Computed values

| crystal | symmetry | system | theory | result |
|---|---|---|---|---|
| Au2ZnSiSe4 | Pmn21 | -3% uniaxial strain along [001] | DFT (r2SCAN) | maximum first-shell Zn–neighbour separation r_max 2.871 Å |
| CdHf4Pt4Zn3 | P-1 | - | DFT (r2SCAN) | maximum first-shell Zn–neighbour separation r_max 3.269 Å |
| Mg3Cd2Zn3O8 | Cm | at 3 GPa | DFT (r2SCAN) | maximum first-shell Zn–neighbour separation r_max 1.999 Å; volumetric change -2.232 % |
| LaSi2Zn | P21/m | uniaxial strain ∥ [100]: -0.75% | DFT (r2SCAN) | maximum first-shell Zn–neighbour separation r_max 2.524 Å; mean strain normal to the load axis 0.224 % |
| Mn6SnZn | Pm | at 8 gigapascals | DFT-PBEsol | maximum first-shell Zn–neighbour separation r_max 2.652 Å; volumetric change -5.255 % |
| Cu2GeTe4Zn | Ama2 | uniaxial strain ∥ [010]: -0.75% | DFT (r2SCAN) | maximum first-shell Zn–neighbour separation r_max 2.661 Å; mean strain normal to the load axis 0.205 % |
| LaZn2 | Imma | -1.5% biaxial strain in the (010) plane | DFT-PBEsol | maximum first-shell Zn–neighbour separation r_max 2.742 Å; relative change in the (010) interplanar spacing 1.209 % |
| wurtzstannite Cu2S4SnZn | - | at 4 gigapascals | hybrid DFT (HSE06) | maximum first-shell Zn–neighbour separation r_max 2.325 Å; volumetric change -4.887 % |